{"formula": "amorphous InGaZnO4", "case": "Ga atom (bonded to 4 O; 3.85 Å from the defect) at an O vacancy (charge 0; the missing O was bonded to 3 In and 1 Zn; nearest metals In at 1.5 Å, In at 2.0 Å, In at 2.4 Å, Zn at 2.5 Å and Zn at 3.1 Å)", "xc": "r2SCAN", "remark": "not checked against measurements; a learned potential made the glass; with the core hole its sign may differ", "initial-state ΔBE(Ga 1s) vs. the Ga mean in the defect-free film [eV]": 0.18, "Ga 1s binding energy shift in the initial-state approximation, relative to the same atom without the defect [eV]": 0.10}